Calculated properties

Task: estimate the LAK on r2SCAN geometries result for a Ga atom (bonded to 4 O; 3.06 Å from the defect) at interstitial H (charge -1; as a hydroxyl; nearest metals Zn at 2.3 Å, Ga at 2.4 Å, Zn at 2.9 Å, Ga at 2.9 Å and Ga at 3.1 Å) in amorphous Ga-Zn oxide (Ga:Zn = 2:1) (remark: such values missed their lab check; a learned potential made the glass; metals trap two of the electrons; includes a lasting rearrangement of the glass).
Answer: C_Q(⁷¹Ga) 19.8 MHz

Task: estimate the optB86b-vdW result for a bilayer of HfSSe (Se-Hf-S from the bottom) on GaSe in AbbA AbC stacking (stacking listed bottom to top, anions in uppercase, layers strained to a common in-plane lattice constant) (remark: not checked against measurements).
Answer: Δφ (electrostatic potential in vacuum, above minus below) -73.3 mV

Task: estimate the r2SCAN+rVV10//rev-vdW-DF2 result for the reaction Ti(CH3)2* + H* → Ti(CH3)* + CH4* on Si/Ti-terminated Ti5Si3(0001) (remark: this method puts whole depositions too far uphill; run without spin, with rev-vdW-DF2's change with spin added; the program warned about an electronic state).
Answer: reaction energy relative to isolated adsorbed species, without coadsorbate interactions 1.42 eV

Task: estimate the harmonic transition-state theory on RPBE//rev-vdW-DF2 result for surface decomposition of CH3CHCH3* to CH3CCH3* + H* on the Al termination of NiAl(100).
Answer: log10 k_f(200 °C) in s⁻¹ 0.7, log10 k_f(300 °C) in s⁻¹ 2.9, log10 k_f(400 °C) in s⁻¹ 4.5 and log10 of the site-normalized backward rate constant in s⁻¹ at unit coverages, 300 °C 3.4

Task: estimate the LAK on r2SCAN geometries result for an In atom (bonded to 6 O; 3.97 Å from the defect) at an O vacancy (charge 0; the missing O was bonded to 1 In and 3 Zn; nearest metals In at 1.5 Å, Zn at 1.9 Å, Zn at 2.2 Å, Zn at 2.9 Å and Zn at 3.3 Å) in indium zinc oxide (amorphous, 1 In per 1 Zn) (remark: such values missed their lab check, which had only other elements; a learned potential made the glass).
Answer: nuclear quadrupole interaction constant C_Q(¹¹⁵In) -27 MHz

Task: estimate the HSE06 on r2SCAN geometries result for an O atom (bonded to 1 In and 2 Ga at 1.81 to 2.11 Å) in amorphous In-Ga oxide (In:Ga = 1:5) (defect-free, quenched sample 3) (remark: such values missed their lab check; a learned potential made the glass).
Answer: oxygen-17 quadrupolar coupling C_Q 5.23 MHz

Task: estimate the r²SCAN result for a Ga atom (bonded to 4 O; 3.39 Å from the defect) at an O vacancy with one H 3.7 Å away (charge -1; as H on metal; the missing O was bonded to 1 In, 1 Ga and 2 Zn; the metals nearest to the vacant site are Ga at 1.2 Å, Ga at 1.7 Å, Ga at 2.8 Å, Zn at 3.0 Å and In at 3.3 Å) in a-InGaZnO4 obtained at a quenching rate of 3 K ps⁻¹ (remark: such values missed their lab check; a learned potential made the glass; it may ionize in a larger cell; metals trap two of the electrons, and in HSE06 such forms are almost never as stable as charge +1).
Answer: C_Q(⁷¹Ga) -10.8 MHz and quadrupolar asymmetry 0.61

Q: What does r2SCAN+rVV10 give for the reaction SiH2Cl2(g) → SiHCl2* + H* (dissociative adsorption; SiHCl2 goes to the Sn atom and H to the Ge atom) at the two atoms of one dimer (bare Ge and bare Sn) on otherwise H-saturated Ge(001)(2×1) (2.56 nm² slab cell) (remark: this method missed its lab check on barriers; one fragment hasn't reached its own site; the product isn't quite the equation's; the saddle may be that of another motion)?
A: The ΔE‡_rev (referenced to an intermediate) is 0.83 eV.